GaBr$_2$I in P6$_3$/mmc, No. 194 (biaxial ε$_∥$ = -1%, (11$\bar{2}$0) plane) was studied in PET-OMat-S (machine-learned potential), where its energy relative to the unstrained structure equals 0.589 meV atom⁻¹ and its mean in-plane normal stress in the tension-positive convention equals -0.193 GPa.